Simulation summary

DFT (LDA) run on MgHg₂S₃ (Cc), +2.4% [010] uniaxial strain finished: calculated energy band gap = 0.44 eV
PBE0+SOC run on In2Al5As4P3 (R3m), +1% biaxial strain in the (0001) plane, other dimensions held finished: calculated minimum direct band gap = 2.390 eV
MACE-MPA-0 (machine-learned potential) run on RbFeTe₂ (C2/c) finished: elastic-constant Debye temperature T_D = 103.1 K
MACE-MPA-0 (machine-learned potential) run on Cs4BeP2 (R-3m) finished: bulk modulus K = 15 GPa
HISS run on Cu2HgSiSe4 (I-42m) finished: average electron effective mass = 0.14 m_0
DFT-r2SCAN run on InScZnO₄ (R3m) finished: crystallographic density D_x = 5.402 g/cm^3, mean distance to the closest neighbouring atom = 2.034 Å, unit-cell parameter a = 3.412 Å, c = 26.45 Å, average of the 5 shortest interatomic distances from the Sc site = 2.031 Å
WC run on Ba₂HgTe₂F₂ (P4̄m2) finished: calculated minimum direct band gap = 1.030 eV
DFT-PBEsol run on ZnBi2SnO6 (R3) finished: reciprocal of the direction-averaged inverse hole effective mass = 2.055 m_0, Hill shear modulus = 29.43 GPa, E_VRH = 80.45 GPa, elastic constant C11 = 192.4 GPa, elastic constant C12 = 124.1 GPa
GW (G0W0 from r²SCAN) run on CaInSCl (R3m) finished: calculated energy band gap = 3.52 eV
DFT-PBEsol run on Ca₆HfSe₂S₆ (Fm3̄m) finished: atomic volume = 24.2 Å³ per atom
DFT-PBEsol run on Ba₂Sr₂CaO₅ (Cm) (remark: doubtful) finished: reciprocal of the direction-averaged inverse hole effective mass = 0.990 m_0
r²SCAN+D3(BJ)-ATM run on LaBiGa₂O₆ (R3) (remark: without LO-TO splitting) finished: ω_max(Γ) = 715 cm⁻¹
DFT-r2SCAN run on MgNiO2 (I41/amd), +1% biaxial strain in the (001) plane (remark: not the ground state) finished: wavenumber of the lowest-lying optical phonon at the Brillouin zone centre (negative if imaginary) = 194.9 cm⁻¹
PBEsol0 run on MgCd₃STe₃ (Amm2), in the MgZn₃STe₃ lattice finished: calculated energy band gap = 2.38 eV
DFT-r2SCAN run on Ag₂CdGeSe₄ (I4̄) (remark: doubtful) finished: direction-averaged optical dielectric constant = 8.464, mean long-wavelength refractive index = 2.909
DFT-HSE06 run on Rb₂TlInO₄ (P2/m), under biaxial strain of -1% in the (010) plane finished: calculated minimum direct band gap = 2.744 eV